First-principles data

Within PBEsol, monoclinic ZrSc2Ir6Co3 (C2/m, #12) is found to have an enthalpy of mixing ΔH_mix from the P4/mmm end members ZrIr2Co and ScIr2Co of 4.118 meV per atom, a Poisson's ratio (Voigt–Reuss–Hill average) of 0.291, a polycrystalline longitudinal sound velocity of 5.208 km/s, an isotropic aggregate VS of 2.826 km/s and a θD from elastic constants of 388.8 K.